According to HSE06, L12 Ni3Ge (Pm-3m) has an electronic DOS in a window of about ±0.4 eV centered on the Fermi energy of 0.438 states/eV per atom.

At the HISS level, neutral Zr on the S site (5-fold site) in Sc<sub>6</sub>ZrS<sub>8</sub> (Fm-3m) (30-atom cell) shows an electronic DOS in a window of about ±0.4 eV centered on the Fermi energy of 0.394 states/eV per atom.